Calculated properties

Within r2SCAN+rVV10, the reaction O-WF5* + MeNH2 → O-WF4(NHMe)* + HF (co-reactant's ligand exchange; following O-H* + WF6 → O-WF5* + HF; the grafted W is bonded to one O of the surface) on α-cristobalite SiO$_2$(101) with a single-silanol surface concentration of 4.9 × 10¹⁴ cm⁻² (1.63 nm² supercell) is found to have a slab HOMO energy vs. vacuum before reaction of -8.51 eV, an E$_{LUMO}$ − E$_{vac}$ of the slab before reaction of -5.16 eV, an ε$_{HOMO}$ of the product slab relative to the vacuum level after removal of any volatile product of -7.74 eV and an energy of the slab's lowest unoccupied state relative to the vacuum level after reaction and removal of any gas-phase product of -4.53 eV.